Computed values

DFT (r2SCAN) gives a neutral Mo vacancy in Ta4MoCr in P4/mmm (24-atom cell) an average outward displacement of the defect's nearest neighbors of -0.028 Å and a maximum host-atom displacement of 0.036 Å.
DFT (r2SCAN) predicts that a (10-11)-oriented slab of SnV (around 8 angstroms thick, outermost tin swapped out for lead) (remark: doubtful) has a magnetization M of 0.06 μB/atom.
DFT (PBEsol) gives AsGeRu2Sr (100) in I4mm, #107 (6.3 Å thick layer) an electronic DOS in a window of about ±0.2 eV centered on the Fermi energy of 0.910 states/eV per atom.
SevenNet-0 (machine-learned potential) gives MoV8 (100) in I4/mmm, #139 (17.9 Å thick layer) a specific surface energy of 3.00 J m-2.